Simulation summary

Q: What does DFT-HSE06 give for Cs3RbAu2P2 in Pm (-3% biaxial strain in the (001) plane)?
A: The computed minimum direct energy gap is 1.342 eV.

Q: What does DFT-HSE06 give for rhombohedral ordered SnS0.4Se0.4Te0.2 in R3m?
A: The computed minimum direct energy gap is 0.337 eV and the directional harmonic mean hole mass ⟨1/mh*⟩⁻¹ is 0.201 m_0.